Fm-3m NaCl(100) on Cmc21 Bi2SiO5(100) by r2SCAN+rVV10 -> work of separation 0.728 J/m², shortest distance across 2.29 Å, interface dipole -1.13 eV
cubic Pd13Te3(110)/orthorhombic TiSi(110) interface by r2SCAN+rVV10 -> work of separation 3.49 J/m², shortest distance across 2.30 Å, contact potential 0.900 eV
face-centered cubic Pt(100)/trigonal Sm2O2S(01-11) interface by r2SCAN+rVV10 (remark: this method failed a lab check: work of separation) -> work of separation 1.79 J/m²
cubic SrF2(110)/cubic CsF(100) interface, lattice match 2 by r2SCAN+rVV10 -> work of separation 0.391 J/m², shortest distance across 2.48 Å, interface dipole 0.936 eV
rhombohedral La4Ti3O12(10-14)/cubic BaTe(100) interface by r2SCAN+rVV10 -> work of separation 0.701 J/m², shortest distance across 2.47 Å, interface dipole -0.0620 eV
tetragonal Ba4Sb2O(101)/orthorhombic Ba2ZnAs2(110) interface by r2SCAN+rVV10 -> work of separation 0.807 J/m², shortest distance across 2.43 Å, interface dipole -0.315 eV
cubic ScN(100)/cubic Sc2O3(100) interface by r2SCAN+rVV10 -> work of separation 1.19 J/m², shortest distance across 2.04 Å, interface dipole 0.274 eV
cubic YPt3(100)/cubic BaZrO3(100) interface by r2SCAN+rVV10 (remark: this method failed a lab check: work of separation) -> work of separation 2.28 J/m²
t-ZrO2(100)/cubic BeSe(110) interface by r2SCAN+rVV10 -> work of separation 1.74 J/m², shortest distance across 1.59 Å, interface dipole -2.56 eV
Fm-3m NaCl(100) on P-3m1 CaMg2As2(10-11) by r2SCAN+rVV10 -> work of separation 0.301 J/m², shortest distance across 2.56 Å, interface dipole -0.815 eV
Fm-3m Na2O(110) on P-43m Cu3TaS4(110) by r2SCAN+rVV10 -> work of separation 1.07 J/m², shortest distance across 1.80 Å, interface dipole -3.06 eV
tetragonal TiSb2(101)/cubic In2O3(110) interface by r2SCAN+rVV10 (remark: this method failed a lab check: work of separation) -> work of separation 1.48 J/m²
hexagonal Hf(0001)/cubic C(110) interface, lattice match 4 by r2SCAN+rVV10 (remark: this method failed a lab check: work of separation) -> work of separation 5.86 J/m²
fcc Cu(110)/orthorhombic Cu2ZnSiS4(010) interface by r2SCAN+rVV10 (remark: this method failed a lab check: work of separation) -> work of separation 1.33 J/m²
Fm-3m TiC(100) on P21/m MoTe2(001) by r2SCAN+rVV10 -> work of separation 0.579 J/m², shortest distance across 2.87 Å, contact potential -0.185 eV
antiferroelectric PbZrO3(001)/orthorhombic SrN6(001) interface by r2SCAN+rVV10 -> work of separation 0.902 J/m², shortest distance across 2.40 Å, interface dipole -1.08 eV
cubic ZnS(110)/orthorhombic Sb2S3(101) interface, lattice match 2 by r2SCAN+rVV10 -> work of separation 0.293 J/m², shortest distance across 2.50 Å, interface dipole 0.616 eV
tetragonal SnO2(100)/rhombohedral SbI3(10-11) interface, lattice match 2 by r2SCAN+rVV10 -> work of separation 0.273 J/m², shortest distance across 2.25 Å, interface dipole 0.569 eV
cubic ZnGa2O4(110)/cubic ZnAl2O4(110) interface by r2SCAN+rVV10 -> work of separation 4.56 J/m², shortest distance across 1.91 Å, interface dipole -0.121 eV
α-CaF2(111)/trigonal BiPO4(0001) interface by r2SCAN+rVV10 -> work of separation 0.926 J/m², shortest distance across 2.25 Å, interface dipole -1.04 eV
antifluorite Na2Te(111)/hexagonal perovskite Ba5Ta4O15(0001) interface by r2SCAN+rVV10 -> work of separation 0.712 J/m², shortest distance across 2.22 Å, interface dipole 1.42 eV
Fm-3m KF(100) on R-3m LiRhO2(0001) by r2SCAN+rVV10 -> work of separation 0.682 J/m², shortest distance across 1.79 Å, interface dipole -0.151 eV
Aea2 Si2CN4(100) on Ia-3 Lu2O3(100) by r2SCAN+rVV10 -> work of separation 1.77 J/m², shortest distance across 1.59 Å, interface dipole 0.730 eV
B1 NaH(100)/tetragonal BaO2(001) interface by r2SCAN+rVV10 -> work of separation 0.322 J/m², shortest distance across 2.56 Å, interface dipole 0.0927 eV